First-principles data

Within DFT (r2SCAN), Sc-doped Cu(111)/bcc Ta(110) coincidence interface (most stable site, one solute atom per 0.78 nm², matched at 14:10 surface cells, rotated by 10.2°, Ta strained by 3.1% and -2.7%) (remark: an idealized interface, with no sites tried inside the Ta) is found to have a shortest Sc-Cu distance from the solute of 2.58 angstrom, a Bader charge of solute Sc of 1.52 e and a Voronoi cell volume of the Sc solute of 13.2 Å^3.